Computed values

According to rev-vdW-DF2, CHC(C)NH2 on Co(0001) has a shortest bond from adsorbate C to surface Co of 1.85 Å, a C-C bond length within the adsorbate of 1.44 Å, a C-H bond length within the adsorbate of 1.11 Å, a C-N bond length within the adsorbate of 1.36 Å and a N-H bond length within the adsorbate of 1.02 Å.
At the rev-vdW-DF2 level, CpH adsorbed on Si-terminated CoSi2(111) shows a shortest bond from adsorbate C to surface Co of 2.21 Å, a shortest bond from adsorbate C to surface Si of 1.94 Å and a longest C-C bond length within the adsorbate of 1.55 Å.
According to rev-vdW-DF2, CO adsorbed on Co/Si-terminated CoSi(100) precovered with 3.8 CO per nm² (supercell area of 1.56 nm²) has a shortest bond from adsorbate C to surface Co of 1.75 Å and a C-O bond length within the adsorbate of 1.16 Å.
According to rev-vdW-DF2, CH2CHCC/CoAl(110) with mixed Al/Co termination has a shortest bond from adsorbate C to surface Co of 1.82 Å, a shortest bond from adsorbate C to surface Al of 2.22 Å, a shortest bond from adsorbate H to surface Co of 1.70 Å, a longest C-C bond length within the adsorbate of 1.43 Å and a longest C-H bond length within the adsorbate of 1.19 Å.